Calculated properties

With rev-vdW-DF2, we obtain for a stack of two antiparallel SnS2 monolayers slipping from the AbC AcB to the AbC BaC stacking sequence (under a vertical pressure of 1 GPa, sites lettered from the bottom, anions in capitals) (remark: not checked against measurements) a lattice constant set equal to that of the freestanding monolayer of 3.676 Å, a change in the electrostatic potential offset (upper vacuum plateau minus lower) of -60.1 mV, a switchable 2D polarization (half the absolute change in out-of-plane dipole moment per unit area) of 0.266 pC/m, a single-layer 2D elastic constant C11 of 72.2 N/m and a single-layer 2D elastic constant C12 of 17.1 N/m.